Calculated properties

Task: estimate the DFT (r2SCAN) result for Y2Au4ZnGa3 (P-4m2).
Answer: mean Bader basin volume V_Bader of Y 16.7 Å3, mean Bader basin volume V_Bader of Au 25.3 Å3, mean Bader basin volume V_Bader of Zn 14.4 Å3 and mean Bader basin volume V_Bader of Ga 15.4 Å3